Computed values

- Na₂(OH)Cl [P2₁/m]: DFT-r2SCAN electron effective mass 0.46 mₑ
- Mn3Sn3Te2O16 [Cm]: r2SCAN+U electron effective mass 3.20 mₑ
- TlPuO₃(SeO₃) [P1]: DFT-r2SCAN electron effective mass 21.00 mₑ
- FrHgCl₂ [I4mm]: r2SCAN+rVV10 electron effective mass 0.26 mₑ